First-principles data

amorphous HfO2 surface with an OH density of 6.7 nm⁻², reaction O-H* + Ru(cymene)(chd) → O-Ru(cymene)(chd·H)* (Ru(cymene)(chd) = (1,3-cyclohexadiene)(p-cymene)ruthenium), supercell area 1.19 nm², p_gas = 10 Pa by transition-state theory on r2SCAN+rVV10 (remark: this method missed its lab check on sticking probabilities; a lower path may exist; one patch of a glass that a learned potential made) -> Arrhenius activation energy of the reaction from the adsorbed state (250 °C) 1.01 eV, log10 of the prefactor of the reaction from the adsorbed state in s⁻¹ (250 °C) 11.9, log10 of the rate constant of the reaction from the adsorbed state in s⁻¹ (250 °C) 2.2, log10 of the reverse rate constant in s⁻¹ (250 °C) 7.5, log10 of the forward rate per site in s⁻¹, ignoring the reverse reaction (250 °C) 0.6
amorphous SiO2 with 4.1 OH per nm², carrying the product of O-H* + Mo(NMe2)4 → O-Mo(NMe2)3* + HNMe2, reaction Mo(NMe2)3* + H2 → MoH(NMe2)2* + HNMe2, 1.45 nm² cell, gas at 10 Pa by transition-state theory on r2SCAN+rVV10 (remark: not checked against measurements; a structure isn't fully relaxed; one patch of a glass that a learned potential made; the adsorbed molecule has a nearly broken bond; the slab has a lower form) -> Arrhenius activation energy of the reaction from the adsorbed state (250 °C) 1.00 eV, log10 of the prefactor of the reaction from the adsorbed state in s⁻¹ (250 °C) 13.8, log10 of the rate constant of the reaction from the adsorbed state in s⁻¹ (250 °C) 4.2
NH2/NH-terminated amorphous Si3N4 (4.3 NH2/nm², 4.3 NH/nm²), reaction [C5H7O2]* + Ru(C6H6)(chd) → [C5H7O2]Ru(C6H6)* + chd (Ru(C6H6)(chd) = (benzene)(1,3-cyclohexadiene)ruthenium) at a full inhibitor layer of acetylacetone (enol) (bound by Hacac + NH2* → C5H7O2* + NH3; 3.4 per nm²), less one molecule per cell,, supercell area 1.16 nm², p_gas = 10 Pa by transition-state theory on HSE06-D3(BJ)//r2SCAN+rVV10 (remark: not checked against measurements; from a constrained structure, not a true saddle; its edge-sharing tetrahedra may be unusually reactive; one patch of a glass that a learned potential made; the slab has a lower form; the true top may be higher; with estimated vibrations) -> Arrhenius activation energy of the reaction from the adsorbed state (250 °C) 2.86 eV, log10 of the rate constant of the reaction from the adsorbed state in s⁻¹ (250 °C) -14.3, log10 of the reaction probability per collision (250 °C) -27.1
bare W(110), reaction AlMe2(OiPr) → AlC4H10O* + CH3* (AlMe2(OiPr) = isopropoxodimethylaluminium) at a full inhibitor layer of butanethiol (bound by BuSH → C4H9* + S* + ½ H2; 2.7 per nm²), 1.48 nm² cell, gas at 10 Pa by transition-state theory on optB88-vdW//r2SCAN+rVV10 (remark: not checked against measurements; from a constrained structure, not a true saddle; the inhibitors move aside, over an unknown barrier; the top may be a constrained point on the way into the layer; with estimated vibrations) -> Arrhenius activation energy of the reaction from the adsorbed state (250 °C) 0.56 eV, log10 of the rate constant of the reaction from the adsorbed state in s⁻¹ (250 °C) 8.1, log10 of the reverse rate constant in s⁻¹ (250 °C) 0.8, log10 of the forward rate per site in s⁻¹, ignoring the reverse reaction (250 °C) 0.2
bare Ru(0001) surface, reaction toluidine → C7H8N* + H* (by C-H scission; toluidine = p-toluidine), supercell area 1.01 nm², p_gas = 10 Pa by transition-state theory on optB88-vdW//r2SCAN+rVV10 (remark: r2SCAN+rVV10 missed its lab check on sticking probabilities) -> Arrhenius activation energy of the reaction from the adsorbed state (250 °C) 0.73 eV, log10 of the rate constant of the reaction from the adsorbed state in s⁻¹ (250 °C) 6.1, log10 of the reverse rate constant in s⁻¹ (250 °C) 6.3, log10 of the reaction probability per collision (250 °C) 0.0
bare TiN(100) slab, reaction Ru(C6H6)(chd) → Ru(chd)* + C6H6* (and then C6H6 leaves to the gas; Ru(C6H6)(chd) = (benzene)(1,3-cyclohexadiene)ruthenium), supercell area 1.16 nm², p_gas = 10 Pa by transition-state theory on r2SCAN+rVV10 (remark: this method missed its lab check on sticking probabilities; a higher saddle may lie on the way; the adsorbed molecule has a nearly broken bond) -> Arrhenius activation energy of the reaction from the adsorbed state (250 °C) 0.25 eV, log10 of the prefactor of the reaction from the adsorbed state in s⁻¹ (250 °C) 13.7, log10 of the rate constant of the reaction from the adsorbed state in s⁻¹ (250 °C) 11.3
amorphous Al2O3 surface with an OH density of 7.2 nm⁻², reaction O-H* + Mo(NtBu)2(NMe2)2 → O-Mo(NtBu)2(NMe2)* + HNMe2 (Mo(NtBu)2(NMe2)2 = bis(tert-butylimido)bis(dimethylamido)molybdenum) at a full inhibitor layer of acetylacetone (enol) (bound by Hacac + OH* → C5H7O2* + H2O; 3.6 per nm²), supercell area 1.11 nm², p_gas = 10 Pa by transition-state theory on rev-vdW-DF2//r2SCAN+rVV10 (remark: not checked against measurements; a surface atom is drawn up, over an unknown barrier; an unconfirmed saddle; crowded by its periodic images; one patch of a glass that a learned potential made; the slab has a lower form; with estimated vibrations) -> Arrhenius activation energy of the reaction from the adsorbed state (250 °C) 1.57 eV, log10 of the rate constant of the reaction from the adsorbed state in s⁻¹ (250 °C) -5.1